Zn₂CdMgS₄ [No. 121], p-type carriers; HSE06+SOC; peak thermoelectric power factor per relaxation time at room temperature: 18 ×10¹⁰ W/(m K² s); peak thermoelectric power factor per relaxation time at 600 K: 52 ×10¹⁰ W/(m K² s); peak thermoelectric power factor per relaxation time at 900 K: 84 ×10¹⁰ W/(m K² s)
InCo₂Nb₂Sb [No. 122], p-type carriers; HSE06+SOC; max. power factor/τ (Seebeck magnitude ≥ 100 μV/K, T = 300 K): 5.4 ×10¹⁰ W/(m K² s)